Compound; Space group; System; Method; Bader charge of the N atom (defect charge +1) [e]; Bader charge of the N atom (defect charge -1) [e]
ordered Ga0.875Al0.125As; No. 216; nitrogen in an interstitial position, alloy with an ordered atomic arrangement; r²SCAN; -1.75; -1.74